rev-vdW-DF2 predicts that dissociation of adsorbed Si₂H₆ into 2 adsorbed SiH₃ on Mo(110) at a Br precoverage of 3.6 nm⁻² (slab area 1.12 × 10⁻¹⁴ cm² per cell) (remark: this method missed its lab check on clean surfaces' barriers; the barrier may be far too high, as the path may not begin at the reactant's lowest pose; only an estimate, as no saddle converged) has an energy of the transition state relative to the gas-phase reactant of -3.40 eV.

RPBE//rev-vdW-DF2 predicts that CH₃CH₂I(ads) → C₂H₅(ads) + I(ads) on Ru(0001) with 1.3 nm⁻² of preadsorbed 2,3-dimethylbutadiene (1.59 nm² cell, dmbd: 2,3-dimethylbutadiene) (remark: any barrier to entering the layer is left out; further bonds break past the saddle) has an energy of the transition state relative to the gas-phase reactant of -0.03 eV.